Computed values

Crystal, Space group, System, Method, Result
MnNbSe4 (manganese niobium selenide), P-6m2, -, rev-vdW-DF2, formation energy -0.61 eV per atom
Zr5C2N3, R-3m, -0.75% biaxial strain in the (0001) plane, PBE, strain normal to the (0001) plane 0.467 %